DFT results

r2SCAN gives Sc3PS2 (Immm) a reflectivity difference ΔR between polarisations at λ = 633 nm of 3 points, an average interband ε$_2$ from 800 to 2500 nm of 6.3, an average C$_{abs}$/V of a small sphere in water (λ = 700–1350 nm) of 23.3 μm² per μm³ and an average C$_{abs}$/V of a small sphere in water (λ = 400–700 nm) of 18.0 μm² per μm³.

r2SCAN predicts that GaZr$_2$NbO$_8$ (I$\bar{4}$2m, #121) has a computed band gap of 3.3 eV.

G0W0 with spin-orbit coupling predicts that Ra$_2$HfO$_4$ (Pnma, #62) has a computed band gap of 5.3 eV.

r2SCAN predicts that Sc$_4$GaO (Cmcm, #63) has a mass density of 4.16 g/cc, an E$_{compound}$ − E$_{competing}$ phases of 99 meV per atom, an energy of cohesion of 4.90 eV atom⁻¹ and a density of states at the Fermi level of 0.64 per eV per atom.

perturbation theory (r2SCAN) predicts that ZnSnAsP (I212121) has a high-frequency dielectric constant used as input to AMSET of 11.9.

r2SCAN gives sperrylite (platinum diarsenide) a magnetization M of 0.0 μB/atom.

r2SCAN gives MoSi$_2$N$_4$ (P6$_3$/mmc, #194) a B$_0$ of 109 GPa.

Boltzmann equation in r2SCAN gives AuScO$_2$ (R$\bar{3}$m, #166) (temperature: 300) a mean κ$_{lat}$ at T = 300 K obtained by solving the phonon Boltzmann equation with r2SCAN force constants of 17.81 W/(m·K), a lattice thermal conductivity along the least conductive direction at 300 K (BTE, r2SCAN) of 15.59 W/(m·K), a ratio of maximum to minimum directional lattice thermal conductivity at 300 K from the Boltzmann transport equation with the r2SCAN functional of 1.43, a ⟨Γ/ω⟩ (phonon BTE, r2SCAN, 300 K) of 1.61 % and a ratio of coherence conductivity κ$_c$ to total lattice thermal conductivity κ$_L$ at 300 K (BTE with the r2SCAN functional) of 0.81 %.

r2SCAN+rVV10 predicts that AgBi$_3$ (R$\bar{3}$m, #166) has a magnetization M of 0.0 μB/atom.

r2SCAN+rVV10 predicts that the (301) surface of CrO3 (Pnma) (no spin) has a surface energy γ of 0.2 J m⁻².

r2SCAN with the coupling to phonons gives TiNb$_4$O$_5$ (P4/mmm, #123) (spin-orbit: if heavy) an electronic heat capacity coefficient calculated with r2SCAN, after any correction for spin-orbit interaction of 12.29 mJ/(mol K²).

r2SCAN+U gives Cs$_2$CuAuO$_2$ (P4$_2$/mnm, #136) a mean atomic volume of 26 A^3/atom.